Calculated properties

Within r2SCAN+rVV10, the point defect Va_{Ag}^0 in Ag1 Al1 Mg2 Te4 (I-42m) (Ag-rich chemical potentials) is found to have a formation energy without structural relaxation of 1.31 eV. Within r2SCAN, the point defect Va_{N}^0 in N3 Sc2 Zr2 (C2/m) (Wyckoff 2a, (x, y, z) = (0, 0, 0), N-rich chemical potentials) is found to have a formation energy without structural relaxation of 4.64 eV and a net moment change of 0.0 μB.